First-principles data

monoclinic zirconium oxide in P2_1/c, complex formed by a Cl substitutional on O and a vacancy on the O sublattice, charge -2, spin 1/2, on the O site with 4 Zr at a mean 2.21 Å and the O site with 3 Zr at a mean 2.09 Å, about C1 symmetry, nucleus: Zr with 6 O at 2.06 to 2.26 Å, 3.47 Å from the atom with the most spin by HSE (remark: not checked against measurements) => quadrupole coupling eQVzz/h of ⁹¹Zr -37.9 MHz, field-gradient asymmetry η 0.23